Hf3VNi2Si4 (space group Cm)
functional: r²SCAN
ΔHf: -0.78 eV per atom

GaI2Br (space group P21/c)
functional: HSE06
calculated energy band gap: 3.43 eV

BaMgGe (space group P4/nmm)
functional: PBE
modulus of rigidity (G): 23 GPa
Young's modulus: 56 GPa

RbNaMgO2 (space group C2/c)
functional: HSE06
calculated energy band gap: 4.26 eV